compound & case & theory & remark & thermochemical threshold E$_{th}$(0 K) [eV] \\
\hline
gas-phase ion-pair formation e⁻ + Cu(acac)(NH3) → Cu(acac)⁻ + NH3⁺ + e⁻ & acac: acetylacetonato & r2SCAN-D4//ωB97X-D3(BJ) & not checked against measurements & 10.74 \\
SrH⁺ formation from gas-phase SrH$_2$ (e⁻ + SrH$_2$ → SrH⁺ + H + 2e⁻) & - & B2GP-PLYP-D3(BJ)//ωB97X-D3(BJ) & not checked against measurements & 7.54 \\
dissociation of an isolated AsClBr$_2$ molecule into AsClBr and Br⁻ upon capture of a free electron & - & r2SCAN-D4//ωB97X-D3(BJ) & not checked against measurements & -0.72 \\
dissociative (e,2e) reaction of gas-phase MnO leading to O⁺ and atomic Mn & - & r2SCAN-D4//ωB97X-D3(BJ) & not checked against measurements & 18.51 \\
AsFCl⁻ + Cl dissociation channel of electron attachment to an isolated AsFCl$_2$ molecule & - & r2SCAN-D4//ωB97X-D3(BJ) & not checked against measurements & 2.02 \\
gas-phase ion-pair formation e⁻ + GeMeI → GeI⁺ + CH3⁻ + e⁻ & - & B2GP-PLYP-D3(BJ)//ωB97X-D3(BJ) & not checked against measurements & 9.77 \\
gas-phase dissociative ionization e⁻ + AsMe3 → AsMe2⁺ + CH3 + 2 e⁻ & - & PBE0-D3(BJ)//ωB97X-D3(BJ) & not checked against measurements & 10.55 \\
gas-phase ion-pair formation e⁻ + BMe2(SiCl3) → BMe2⁺ + SiCl3⁻ + e⁻ & - & PBE0-D3(BJ)//ωB97X-D3(BJ) & not checked against measurements & 6.98 \\
Ni(OH)⁻ + F dissociation channel of electron attachment to an isolated NiF(OH) molecule & - & PBE0-D3(BJ)//ωB97X-D3(BJ) & not checked against measurements; a ground state's spin is unsure & 3.98 \\
TaCl$_4$(C$_2$H$_4$)⁺ formation from gas-phase TaCl$_5$(C$_2$H$_4$) (e⁻ + TaCl$_5$(C$_2$H$_4$) → TaCl$_4$(C$_2$H$_4$)⁺ + Cl + 2e⁻) & - & r2SCAN-D4//ωB97X-D3(BJ) & not checked against measurements & 10.59 \\
the gas-phase dissociative electron attachment e⁻ + HfCl4(PMe3) → HfCl3(PMe3) + Cl⁻ & - & B2GP-PLYP-D3(BJ)//ωB97X-D3(BJ) & not checked against measurements & 1.65 \\
gas-phase dissociative electron attachment e⁻ + SiCpCl → SiCp⁻ (rearranged) + Cl & - & r2SCAN-D4//ωB97X-D3(BJ) & not checked against measurements; a ground state's spin is unsure & 3.85 \\